DFT results

At the r2SCAN+D3(BJ)-ATM level, the (11-20) surface of rhombohedral scandium(II) oxide in R-3m, #166 (thickness t = 4.9 Å) shows a surface energy of 1.47 J/m².
At the r²SCAN level, the (1 1 0) surface of tetragonal VMo8 in I4/mmm, #139 (thickness t = 13.2 Å) shows a surface energy of 2.96 J/m².
According to r2SCAN+D4, the (1 0 0) surface of tetragonal RaZnPF in P4/nmm, #129 (thickness t = 8.3 Å) has a surface energy of 0.71 J/m².
At the LDA level, the (0 1 0) surface of monoclinic Cu2CdSiS3Se in Cm, #8 (thickness t = 11.6 Å) (remark: doubtful: it includes the strain energy of another functional's geometry) shows a surface energy of 0.83 J/m².
According to BEEF-vdW, the (1 0 0) surface of tetragonal Nb8Ni in I4/mmm, #139 (thickness t = 9.6 Å) (remark: doubtful: it includes the strain energy of another functional's geometry) has a surface energy of 2.65 J/m².
At the PET-MAD-S 1.6 (machine-learned potential) level, the (100) surface of Zr2Si in I4/mmm (5.8 Å film) shows a surface energy of 1.84 J/m².
According to PBEsol, the (1 0 0) surface of orthorhombic NbW2Mo4 in Fmmm, #69 (thickness t = 7.9 Å) has a surface energy of 3.73 J/m².
At the r²SCAN level, the (11-20) surface of hexagonal NbRuGe in P-6m2, #187 (thickness t = 10.6 Å) shows a surface energy of 2.38 J/m².
According to r2SCAN+SOC, the (1 1 0) surface of tetragonal Ba3ZnN2O in P4/mmm, #123 (thickness t = 5.7 Å) has a surface energy of 0.35 J/m².
According to r²SCAN, the (1 0 0) surface of monoclinic Sr2Ag2Ga in C2/c, #15 (thickness t = 10.0 Å) has a surface energy of 0.59 J/m².
At the AM05 level, the (11-20) surface of Pt2PdGe4 in R-3m (9.9 Å film) (remark: doubtful: it includes the strain energy of another functional's geometry) shows a surface energy of 1.06 J/m².
According to OFR2, the (0001) surface of hexagonal VRh3 in P63/mmc, #194 (thickness t = 10.7 Å) (remark: doubtful: it includes the strain energy of another functional's geometry) has a surface energy of 2.56 J/m².
According to MEAM (force field), the (0001) surface of hexagonal Ca3Mg4 in P63/m, #176 (thickness t = 10.9 Å) has a surface energy of 0.47 J/m².
At the SevenNet-0 (machine-learned potential) level, the (11-20) surface of hexagonal CaZnGe in P63/mmc, #194 (thickness t = 4.2 Å) shows a surface energy of 0.86 J/m².
At the r2SCAN+D4 level, the (100) surface of BaAl2S4 in I422 (11.5 Å film) shows a surface energy of 0.35 J/m².
At the PET-OMat-S (machine-learned potential) level, the (1 1 0) surface of monoclinic CoAg3Cu2 in C2/m, #12 (thickness t = 10.3 Å) shows a surface energy of 1.15 J/m².